First-principles data

N dangling bond (backed by two Si) near the interface of Si3N4 on the polar faces of GaN, 5.5 Å into the amorphous Si3N4 from interface 1, the Ga face, (0001), of GaN against Si3N4, total charge 0, reaction: N• + H2 → N-H + H by HSE06 (remark: one path at one site in one model; an end point may not be fully relaxed; the path dips below its end; not checked against measurements) → final-state energy, E_FS, with the bare neutral dangling bond and H2 in the gas phase as the energy zero 0.01 eV
initially bare bixbyite In2O3(111), after adsorbing 5.1 HCl per nm², removal of one surface atom as InCl3(g), 1.78 nm² cell by rev-vdW-DF2//r²SCAN+rVV10 (remark: not checked against measurements; a rebuilt layer, which a real surface needn't reach; an upper bound) → energy of removal at the most favourable site found, using surface ligands where any are needed 3.64 eV
gaseous GeMe2(CF3)⁺, singlet, cation of: dimethyl(trifluoromethyl)germanium by ωB97X-D3(BJ) → Hirshfeld partial charge on germanium 0.72 e, Hirshfeld charge on each CH3 ligand 0.14 e, CF3 Hirshfeld charge 0.01 e
Ga-Zn-O in the amorphous phase (Ga:Zn at. ratio 1:1), Ga atom (bonded to 4 O; 3.55 Å from the defect) at an O vacancy (charge +2; the missing O was bonded to 1 Ga and 3 Zn; nearest metals Ga at 2.5 Å, Zn at 2.6 Å, Zn at 2.7 Å, Zn at 2.8 Å and Ga at 3.6 Å) by r²SCAN (remark: such values missed their lab check; a learned potential made the glass; includes a lasting rearrangement of the glass) → ⁷¹Ga QCC (C_Q) 24.1 MHz, EFG asymmetry parameter η 0.27
aqueous cleavage of the Si-Si bond of SiH(OH)-SiH2 in the ring SiH(OH)(SiH2)4 (a cluster model of amorphous silicon) by HF, microsolvated by 3 extra waters, 1 mol/L etchant, associative route by ωB97M-V/SMD//B3LYP-D4 (remark: this method missed its lab check) → Gibbs free energy of association of the separated reactants into the reactant complex at 25 °C 19.3 kJ mol⁻¹, G(TS1) − ΣG(isolated reactants) at 25 °C (Si–F bond formation and 2 H transfers) 54.3 kJ mol⁻¹, free-energy difference at 25 °C (first intermediate, an adduct, minus separated reactants) 48.1 kJ mol⁻¹, ΔG_TS2 (Si-Si breaking, T = 25 °C, relative to the free reactants) 66.1 kJ mol⁻¹, G(INT2) − G(separated reactants) at 25 °C (bond broken, new group on the center) 52.2 kJ mol⁻¹, relative Gibbs energy of the post-reaction complex (25 °C, separated reactants as zero) -99.7 kJ mol⁻¹
slab model of the monoclinic HfO2 (001) surface (P21/c, free-standing, 6 cation layers), 2×1 cell, bare, doped with 1 Al for Hf and 1 interstitial H per 53 Å² cell, dopants in the middle layers by PBEsol on r²SCAN+rVV10 geometries (remark: not checked against measurements) → Al doping energy ΔE with uptake of corundum Al2O3 and H2O and release of m-HfO2 0.820 eV per Al, vacuum-level step change abs(ΔE_vac(doped) − ΔE_vac(undoped)) 0.05 eV
gaseous GeMe3Cl, name: chlorotrimethylgermane by ωB97M-V//ωB97X-D3(BJ) (remark: not checked against measurements; the ion is at best metastable) → anion vertical detachment energy (anion consists of loosely bound fragments) 3.32 eV
Cu2O(100) model of the Cu native oxide, with 5.6 bridging OH sites per nm², reaction [C4H12NSi]* + Ru(tmm)(CO)3 → [C4H12NSi]Ru(tmm)(CO)2* + CO (Ru(tmm)(CO)3 = tricarbonyl(trimethylenemethane)ruthenium) at a full inhibitor layer of bis(dimethylamino)dimethylsilane (bound by SiMe2(NMe2)2 + H* → SiC4H12N* + C2H7N; 1.4 per nm²), 1.43 nm² supercell, gas pressure 10 Pa by transition-state theory on optB88-vdW//r²SCAN+rVV10 (remark: not checked against measurements; an unconfirmed saddle; with estimated vibrations) → log10(k/s⁻¹) from the adsorbed state at 250 °C -7.7
polar dissociation of an isolated TaOF molecule to TaF⁺ and O⁻ by electron impact by B2GP-PLYP-D3(BJ)//ωB97X-D3(BJ) (remark: not checked against measurements) → 0 K thermochemical limit for the reaction 14.22 eV
isolated Li⁰–O⁰ atom pair, energies in the center-of-mass system, collision at zero impact parameter, lowest state found by scalar-relativistic PBE0 (remark: not checked against measurements) → r_min(E = 1000 eV) 0.1554 Å, r_min(E = 3000 eV) 0.0748 Å
amorphous HfO2 with 6.7 OH/nm², reaction O-H* + Ru(PhEt)(Et-chd) → O-Ru(PhEt)(Et-chd·H)* (Ru(PhEt)(Et-chd) = (1-ethyl-1,4-cyclohexadiene)(ethylbenzene)ruthenium), 1.19 nm² supercell, gas pressure 10 Pa by transition-state theory on ωB97M-V//r²SCAN+rVV10 (remark: r2SCAN+rVV10 missed its lab check on sticking probabilities; a lower path may exist; a structure isn't fully relaxed; crowded by its periodic images; one patch of a glass that a learned potential made; the product can fall back, so it assumes a further step that takes 1 s) → log10(net TOF / s⁻¹) at 150 °C, without competing reactions -8.4, log10(net TOF / s⁻¹) at 250 °C, without competing reactions -8.1, log10(net TOF / s⁻¹) at 350 °C, without competing reactions -9.4, log10(net TOF / s⁻¹) at 450 °C, without competing reactions -10.4
the gas-phase dissociative electron attachment e⁻ + CuI2 → CuI⁻ + I by ωB97M-V//ωB97X-D3(BJ) (remark: not checked against measurements; the double hybrid and the other functionals disagree) → 0 K thermochemical limit for the reaction 0.15 eV
gas-phase reaction SnI3 → SnI2 + I by r²SCAN-D4//PBE0-D3(BJ) → bond strength as the dissociation enthalpy at T = 298 K 114.9 kJ mol⁻¹
a free-standing (001) film of 6 cation layers cut from non-polar orthorhombic (Pbcn) Hf0.5Zr0.5O2, indexed on a 5.0 × 5.7 × 5.2 Å cell, Hf and Zr in alternate planes, with 2 H2O taken up on each face per 28 Å² cell by LDA on r²SCAN+rVV10 geometries (remark: not checked against measurements) → excess energy over the bulk monoclinic (P21/c) polymorph and free H2O molecules at 0 K 19.7 meV per cation, E(parent bulk) − E(monoclinic P21/c bulk) 194.3 meV per cation
Si-rich hydrogenated amorphous silicon nitride (a-SiN:H, 13 at.% H, Si52N56H16 supercell), reaction Si-H + H2O → Si-OH + H2 of one molecule with one Si-H bond, at one 1.49 Å bond picked as typical, with the attacked Si bonded to 1 H, 1 N and 2 Si, and the leaving H to 1 Si by rev-vdW-DF2 on r²SCAN+rVV10 geometries (remark: barely checked against measurements; the glass is a bond-switching model; probably about 0.2 eV too low, to judge by coupled cluster on molecules) → TS energy (relative to the isolated molecule and bare glass) 1.62 eV, activation energy relative to the molecule's lowest-energy state next to the bond 2.30 eV
non-crystalline In–Ga–Zn oxide with [In]:[Ga]:[Zn] = 1:1:2, Zn atom (bonded to 4 O at 1.89 to 2.02 Å), pristine structure from quench run 1 by HSE06 on r²SCAN geometries (remark: such values missed their lab check; a learned potential made the glass) → ⁶⁷Zn quadrupolar coupling constant C_Q -16.0 MHz